* C30H44S4 (P-1, no. 2): r2SCAN+rVV10 2p orbital population per C atom (occupied states) 3.2, DOS-weighted average of E − E_VBM over occupied C 2p states -5.22 eV, 1s orbital population per H atom (occupied states) 0.7, DOS-weighted average of E − E_VBM over occupied H 1s states -5.06 eV, 3p orbital population per S atom (occupied states) 3.9, DOS-weighted average of E − E_VBM over occupied S 3p states -4.15 eV
* ordered Mg0.5Zn0.5TiO3 (R3, no. 146): r²SCAN 3d orbital population per Zn atom (occupied states) 9.9, DOS-weighted average of E − E_VBM over occupied Zn 3d states -4.08 eV, 3d orbital population per Ti atom (occupied states) 2.0, DOS-weighted average of E − E_VBM over occupied Ti 3d states -2.88 eV, 2p orbital population per O atom (occupied states) 5.1, DOS-weighted average of E − E_VBM over occupied O 2p states -2.19 eV